Cs2SiCl2F4 (I4/mmm), +1% biaxial strain parallel to (110); DFT-PBEsol; average volume per atom 22.7 Å³ per atom
Ca2WTeO8 (I-4); DFT-PBEsol; average volume per atom 12.8 Å³ per atom